When TiNb5CoNi5 [Imm2] is calculated with DFT-r2SCAN (remark: doubtful: the cell and its end members may not have kept one structure), the energy of mixing from TiNb5Co6 and TiNb5Ni6 in the Immm structure is 4.927 meV/atom.